rev-vdW-DF2 gives gaseous SnC2H6S in the saturated vapor over solid Sn3(Me)6S3 (molecular crystal, space group P43212, 4 formula units per primitive cell) (remark: this method missed its lab check on differences between like compounds; melting and decomposition are ignored; this method overstates metal-organics' vapor pressures, on average over tenfold; this functional's sublimation energies depend on the pseudopotentials) a mole fraction at the temperature giving a vapor pressure of 1 Torr of 2.2e-14.

r2SCAN+rVV10//rev-vdW-DF2 gives gaseous MoC4F6O4 in the saturated vapor over solid Mo2(O2CCF3)4 (molecular crystal, space group P-1, 1 formula unit per primitive cell) (remark: the same calculation in rev-vdW-DF2 missed its lab check on differences between like compounds; melting and decomposition are ignored; a very soft mode may overstate the entropy and pressure) a mole fraction at the temperature giving a vapor pressure of 1 Torr of 1.7e-21.